DFT results

Q: What does BLYP give for Mg4SnPbP4 [I-42m] (remark: doubtful: the cell and its end members may not have kept one structure)?
A: The ΔE$_{mix}$ vs. P$\bar{4}$m2 Mg$_{2}$PbP$_{2}$ and P$\bar{4}$m2 Mg$_{2}$SnP$_{2}$ is 0.460 meV atom⁻¹.